Q: What does vdW-DF3-opt2 give for Sc3Cu2Al [P4/mmm]?
A: The calculated band gap Eg is 0.00 eV.